Calculated properties

[DFT (r2SCAN)] Ba3PaF10 (Cmcm): electron mass (along c) = 30 m_e
[DFT (r2SCAN)] InHg2KF8 (P-1): electron mass (at 10° from [011]) = 0.46 m_e, electron mass (at 31° from [1−11]) = 0.59 m_e, electron mass (at 15° from [11−1]) = 0.62 m_e
[r2SCAN+rVV10] Ag3Cr(NH3)6(CN)6·2H2O (P-1): electron mass (at 19° from [01−1]) = 3.1 m_e, electron mass (at 22° from [111]) = 4.0 m_e, electron mass (at 19° from the normal to the bc plane) = 12 m_e
[r2SCAN+rVV10] Y2TlLiCl8 (P2/m): electron mass (along b) = 0.80 m_e, electron mass (at 14° from [10−1]) = 9.8 m_e
[DFT (r2SCAN)] HfY3Li3S8 (R-3m): electron mass (in the ab plane) = 0.48 m_e, electron mass (along c) = 1.2 m_e
[DFT (r2SCAN)] LiCs2F3 (C2/m): electron mass (at 9° from the normal to the ab plane) = 0.50 m_e, electron mass (across that direction) = 0.47 m_e
[r2SCAN+U] IrFeLaO6 (P312): electron mass (in the ab plane) = 0.73 m_e
[DFT (r2SCAN)] Ga2O3 (R3m): electron mass (in the ab plane) = 0.25 m_e, electron mass (along c) = 0.26 m_e [measured: Ga2O3 (β, C2/m): electron mass = 0.28 m_e]
[DFT (r2SCAN)] RbScF4 (Cmcm): electron mass (along a) = 1.6 m_e, electron mass (along c) = 22 m_e
[r2SCAN+rVV10] C14H10O6U (C2/m): electron mass (along c) = 14 m_e
[r2SCAN+U] VScNaCl6 (P-31c): electron mass (in the ab plane) = 8.4 m_e
[r2SCAN+rVV10] K3CuP2S7 (P21/c): electron mass (along b) = 1.4 m_e, electron mass (at 11° from c) = 1.4 m_e, electron mass (at 11° from the normal to the bc plane) = 5.4 m_e
[r2SCAN+rVV10] ZrSeSI2 (P-1): electron mass (at 3° from [10−1]) = 2.0 m_e, electron mass (at 7° from [111]) = 4.9 m_e, electron mass (at 20° from [1−10]) = 13 m_e
[r2SCAN+rVV10] In2Mg3S6 (R3): electron mass (in the ab plane) = 0.28 m_e, electron mass (along c) = 0.33 m_e
[DFT (r2SCAN)] ScNbO4 (Cmmm): electron mass (along c) = 0.68 m_e, electron mass (along b) = 0.84 m_e, electron mass (along a) = 3.5 m_e
[DFT (r2SCAN)] TmNbO4 (C2/c): electron mass (at 11° from c) = 1.2 m_e, electron mass (at 11° from the normal to the bc plane) = 2.0 m_e, electron mass (along b) = 6.3 m_e
[DFT (r2SCAN)] Mg2PbRb3F9 (P-3m1): electron mass (in the ab plane) = 2.9 m_e, electron mass (along c) = 7.8 m_e
[DFT (r2SCAN)] CaCrNpO6 (C2/c): electron mass (along b) = 4.8 m_e, electron mass (at 25° from the normal to the bc plane) = 7.9 m_e, electron mass (at 3° from [10−1]) = 29 m_e
[r2SCAN+U] AlFe2YSr2O7 (Ima2): electron mass (along a) = 0.57 m_e, electron mass (along b) = 0.80 m_e, electron mass (along c) = 0.81 m_e
[r2SCAN+rVV10] CuI2Br4 (P1): electron mass (at 14° from [110]) = 0.36 m_e, electron mass (at 15° from [1−1−1]) = 1.4 m_e, electron mass (at 19° from [1−11]) = 13 m_e
[r2SCAN+U] FeCu3Na4O8 (R-3m): electron mass (in the ab plane) = 1.0 m_e
[DFT (r2SCAN)] Tc2AgLiO8 (P-3m1): electron mass (in the ab plane) = 4.2 m_e, electron mass (along c) = 5.1 m_e
[r2SCAN+rVV10] Na2CdSnCl6 (R3): electron mass (in the ab plane) = 1.0 m_e, electron mass (along c) = 0.67 m_e
[r2SCAN+U+rVV10] Cr2CsCl6 (P-31m): electron mass (in the ab plane) = 9.2 m_e, electron mass (along c) = 42 m_e
[r2SCAN+rVV10] TiSrBaS4 (P21/m): electron mass (along b) = 0.98 m_e, electron mass (along c) = 1.1 m_e, electron mass (normal to the bc plane) = 14 m_e
[DFT (r2SCAN)] NpNaN2 (C2/m): electron mass (along b) = 2.8 m_e, electron mass (at 2° from a) = 5.5 m_e, electron mass (at 2° from the normal to the ab plane) = 38 m_e
[r2SCAN+rVV10] GaKCl4 (Pnma): electron mass (along b) = 0.45 m_e, electron mass (along c) = 0.62 m_e, electron mass (along a) = 0.83 m_e
[DFT (r2SCAN)] AlCa3P3 (P21/c): electron mass (along [101]) = 0.40 m_e, electron mass (along b) = 0.72 m_e, electron mass (at 19° from [10−1]) = 1.4 m_e
[DFT (r2SCAN)] AgSO3 (P21/c): electron mass (at 3° from [10−1]) = 0.71 m_e, electron mass (at 23° from the normal to the bc plane) = 2.1 m_e, electron mass (along b) = 2.7 m_e
[r2SCAN+rVV10] C13H12MnN8 (P-1): electron mass (at 17° from [111]) = 11 m_e, electron mass (at 21° from [11−1]) = 24 m_e
[DFT (r2SCAN)] Sc3O2F5 (Pnma): electron mass (along a) = 4.7 m_e, electron mass (along c) = 5.2 m_e, electron mass (along b) = 8.0 m_e
[DFT (r2SCAN)] HfRhLi4O6 (C2): electron mass (at 11° from [101]) = 6.4 m_e, electron mass (along b) = 8.8 m_e, electron mass (at 11° from [10−1]) = 11 m_e